DFT results

Mn5Te4 in I4/m, spins ferromagnetic by PBEsol (remark: doubtful: it relaxed to a cell whose proportions differ from the given one's by over 8%) -> magnetization M 1.00 Bohr magnetons per atom
VOCl₂ in C2/m, monoclinic by r²SCAN+rVV10 -> magnetization M 0.25 Bohr magnetons per atom
B2 NiMn in Pm-3m, cubic, -1% uniaxial strain along [001] by WC -> magnetization M 2.14 Bohr magnetons per atom
NaFeF3 in Cmcm, +2% uniaxial strain along [010], other dimensions held by LDA -> magnetization M 0.80 Bohr magnetons per atom
WCoNi₂Al₄ in P4/mmm, tetragonal by r²SCAN+SOC -> magnetization M 0.21 Bohr magnetons per atom
Cs₂CuTlF₆ in Fm-3m, cubic by PBEsol -> magnetization M 0.03 Bohr magnetons per atom
MnGeSe₃ in Cmcm, orthorhombic by LDA+U -> magnetization M 0.79 Bohr magnetons per atom
Ag₂FeCuP₂O₈ in P-4, tetragonal by r2SCAN -> magnetization M 0.36 Bohr magnetons per atom
Co₇Pb in I4/mmm, tetragonal by r²SCAN+SOC -> magnetization M 1.45 Bohr magnetons per atom
TiNb2Mn3 in P4/mmm, +3.6% uniaxial strain along [001] by LDA+SOC -> magnetization M 0.00 Bohr magnetons per atom
VSnSe4 in C2/m, on the lattice of VPtSe4 by r²SCAN+rVV10 -> magnetization M 0.19 Bohr magnetons per atom
GdNiMg₄Ge₂ in R-3m, rhombohedral, on the lattice of GdNiAl4Ge2 by PBEsol -> magnetization M 0.88 Bohr magnetons per atom
V₂OH₂F₂ in C2/c, monoclinic by r2SCAN -> magnetization M 0.57 Bohr magnetons per atom
Re₅Fe in Cmmm, orthorhombic by LDA -> magnetization M 0.16 Bohr magnetons per atom
Fe₂Co₅Ni in I4/mmm, tetragonal, -3% uniaxial strain along [001] by PBEsol+SOC -> magnetization M 1.67 Bohr magnetons per atom
Cs₂MoBr₅I in I4mm, tetragonal, on the lattice of Rb2MoBr5I by mBEEF -> magnetization M 0.22 Bohr magnetons per atom